| Compound | Case | Functional | Remark | Result |
|---|---|---|---|---|
| amorphous In-Ga mixed oxide with a molar In-to-Ga ratio of 1:5 | Ga atom (bonded to 4 O; 3.83 Å from the defect) at an O vacancy holding one H (charge +1; as H on metal; the missing O was bonded to 3 Ga; nearest metals Ga at 2.0 Å, Ga at 2.2 Å, Ga at 2.7 Å, Ga at 3.0 Å and Ga at 3.3 Å) | r2SCAN | not checked against measurements; a learned potential made the glass; includes a lasting rearrangement of the glass; without the cell's charged background, about 0.2 eV higher per unit of positive charge; with the core hole its sign may differ | Ga 1s BE shift (initial state only) vs. mean Ga BE of the defect-free film -0.05 eV; initial-state Ga 1s core-level binding energy shift relative to the same atom in the defect-free structure -0.16 eV |
| bare Cu(111) vs. monoclinic ZrO2(-111) hydroxylated to 4.5 nm⁻² bridging OH | initial uptake of HfCl4 after the inhibitor pyridine (100 Pa; a layer with a one-molecule gap in each cell wherever it stays), precursor partial pressure 10 Pa | transition-state theory on rev-vdW-DF2//r2SCAN+rVV10 (no better than guessing on published processes) | this method missed its lab check on sticking probabilities; first steps on ideal surfaces, not a film's selectivity; the limits are for a further step that takes 1 s or no time; this approach missed its lab check on selectivity; uptake on Cu(111) is rough; uptake on ZrO2 may be too high | log10 uptake-rate ratio, Cu(111) over ZrO2, at 150 °C (lower bound) -8.8; log10 uptake-rate ratio, Cu(111) over ZrO2, at 250 °C (lower bound) -10.2; log10 uptake-rate ratio, Cu(111) over ZrO2, at 350 °C (lower bound) -11.1; upper bound on log10 of the uptake-rate ratio, Cu(111) to ZrO2, at 150 °C 0.0; upper bound on log10 of the uptake-rate ratio, Cu(111) to ZrO2, at 250 °C 0.0; upper bound on log10 of the uptake-rate ratio, Cu(111) to ZrO2, at 350 °C -0.1 |